First-principles data

r2SCAN-D4//PBE0-D3(BJ) gives the gas-phase reaction MoF2Cl3 → MoF2Cl2 + Cl a bond dissociation enthalpy at 298 K of 255.8 kJ/mol.

CCSD(T)//PBE0-D3(BJ) gives the gas-phase reaction Ti(NMe2)2 → Ti(NMe2) + NMe2 (remark: not checked against measurements; the program warned about an electronic state) a bond dissociation enthalpy at 298 K of 366.3 kJ/mol.

PBE0-D3(BJ) gives the gas-phase reaction SnMe3(CH2Ph) → SnMe3 + CH2Ph a bond dissociation enthalpy at 298 K of 235.2 kJ/mol and a reaction entropy at 298 K and 1 bar of 178 J/(mol K).

CCSD(T)//PBE0-D3(BJ) predicts that the gas-phase reaction BiEt3 → BiEt2 + Et (remark: not checked against measurements) has a bond dissociation enthalpy at 298 K of 203.3 kJ/mol.

PBE0-D3(BJ) gives the gas-phase reaction MoO2Cl2(NHMe2) → MoO2Cl2 + HNMe2 (remark: this method missed its lab check) a bond dissociation enthalpy at 298 K of 88.5 kJ/mol and a reaction entropy at 298 K and 1 bar of 173 J/(mol K).

CCSD(T)//PBE0-D3(BJ) gives the gas-phase reaction Ru(CO)4(PF3) → Ru(CO)4 + PF3 a bond dissociation enthalpy at 298 K of 141.4 kJ/mol.

ωB97M(2)//PBE0-D3(BJ) predicts that the gas-phase reaction SeH(NEtMe) → SeH + NEtMe (remark: not checked against measurements) has a bond dissociation enthalpy at 298 K of 209.5 kJ/mol.

r2SCAN-D4//PBE0-D3(BJ) predicts that the gas-phase reaction TiCp2(OMe)2 → TiCp2(OMe) + OMe (remark: not checked against measurements) has a bond dissociation enthalpy at 298 K of 285.5 kJ/mol.

ωB97M(2)//PBE0-D3(BJ) gives the gas-phase reaction SnH3(NEtMe) → SnH2(NEtMe) + H a bond dissociation enthalpy at 298 K of 300.3 kJ/mol.

ωB97M(2)//PBE0-D3(BJ) predicts that the gas-phase reaction Cu(tfac) → Cu + tfac (tfac: trifluoroacetylacetonato) (remark: not checked against measurements) has a bond dissociation enthalpy at 298 K of 361.2 kJ/mol.

ωB97M-V//PBE0-D3(BJ) predicts that the gas-phase reaction BiH2(iBu) → BiH2 + iBu (remark: not checked against measurements) has a bond dissociation enthalpy at 298 K of 192.3 kJ/mol, a Gibbs energy of reaction at 298 K and 1 bar of 141 kJ/mol, a Gibbs energy of reaction at 500 K and 1 bar of 105 kJ/mol and a Gibbs energy of reaction at 700 K and 1 bar of 69 kJ/mol.

CCSD(T)//PBE0-D3(BJ) predicts that the gas-phase reaction Sn(NEt2)2 → Sn(NEt2) + NEt2 (remark: not checked against measurements) has a bond dissociation enthalpy at 298 K of 247.5 kJ/mol.